{"formula": "W (110), bare", "case": "reaction MoF6 → MoF5* + F* at a full inhibitor layer of bis(dimethylamino)dimethylsilane (bound by SiMe2(NMe2)2 → SiC4H12N* + C2H6N*; 1.3 per nm²), less one molecule per cell,, 1.48 nm² surface unit cell", "xc": "rev-vdW-DF2//r2SCAN+rVV10", "remark": "not checked against measurements; from a constrained structure, not a true saddle", "apparent activation energy relative to the separated reactants [eV]": -3.63, "shift of the transition-state energy by the inhibitor, inhibited less uninhibited surface, each at its best site [eV]": -1.03}
{"formula": "non-crystalline Al2O3", "case": "reaction Al-O + H2S → Al-SH + H-O of one molecule with one Al-O bond, attack on Al bonded to 4 O, cleaving one typical 1.75 Å bond to O that links 3 Al, at 123° and 132° to that bond", "xc": "r2SCAN on r2SCAN+rVV10 geometries", "remark": "barely checked against measurements; a learned potential made the glass; other bonds change too; probably about 0.2 eV too low, to judge by coupled cluster on molecules; the search is unsure in glasses with a metal; the attacked bond doesn't fully break", "ΔE‡ (relative to the separated gas molecule and glass) [eV]": 4.65}